First-principles data

Compound, Space group, Case, Theory, Remark, Work function Φ [eV]
tetragonal CaZr4Zn5, P4/mmm, "(101) face, 6.6 Å film", GAM, -, 3.48
monoclinic Sc3SiTe2, C2/m, "(010) face, 12.0 Å film", r²SCAN, -, 3.71
NiAs-type AlP, P63/mmc, "(10-10) surface, 12.4 Å film", HSE12, doubtful, 6.01
CaLaCuGa, -, "thin film exposing the (110) face, about 10 Å thick, with Mg for the outermost Ca", HISS, -, 3.28
BaPdSn3, -, "thin film exposing the (100) face, about 10 Å thick", r²SCAN, -, 3.82
tetragonal BaFeCoP2, I-4m2, "(100) face, 5.6 Å film", GGA-PBEsol, -, 3.80
tetragonal Ta4Rh5In, P4/mmm, "(110) face, 4.1 Å film", r²SCAN, -, 4.29
orthorhombic Y6Rh5Cu, Cmmm, "(010) face, 21.5 Å film", r²SCAN, -, 3.44
CoNi2, -, "thin film exposing the (001) face, about 12 Å thick ({111} on the underlying cubic axes), with Pt for the outermost Ni", HSE, -, 5.13
tetragonal Ta4VMo, P4/mmm, "(110) face, 9.0 Å film", GGA-PBEsol, -, 4.77
tetragonal Fe2NiGa, I4/mmm, "(100) face, 5.2 Å film", LDA, -, 4.50
IrNi, I41/amd, "(100) surface, 7.3 Å film", GGA-PBEsol, -, 5.40
monoclinic HfAu5, C2/m, "(100) face, 8.8 Å film", r²SCAN, -, 4.88
tetragonal TaCoNi2, I-4m2, "(100) face, 3.6 Å film", MS-PBEl, -, 4.19
orthorhombic Mo2CoB2, Immm, "(100) face, 6.3 Å film", GGA-PBEsol, -, 4.58
orthorhombic YCoSn, Pnma, "(100) face, 3.6 Å film", LDA, -, 3.65
hexagonal Nb2CoAl3, P6_3/mmc, "(10-10) face, 13.3 Å film", HSE, -, 3.96
tetragonal ScSbSe, P4/nmm, "(110) face, 13.4 Å film", GGA-PBEsol, -, 3.91
orthorhombic WPt2Ge3, Pmc2_1, "(110) face, 10.1 Å film", r²SCAN+SOC, -, 4.81
HfCuGe2, P4/nmm, "(100) surface, 5.6 Å film", LDA, -, 4.59
VRu, -, "thin film exposing the (110) face, about 13 Å thick", GGA-PBEsol, -, 4.75
monoclinic BaZnIn, C2/m, "(010) face, 7.5 Å film", LDA, -, 2.45
orthorhombic MgTi4N5, Immm, "(010) face, 6.3 Å film", r²SCAN, -, 2.78
YAlSi, -, "(110) film, about 7 Å thick (on the ordered crystal's own axes), with Ga for the outermost Al", GGA-PBEsol, -, 3.96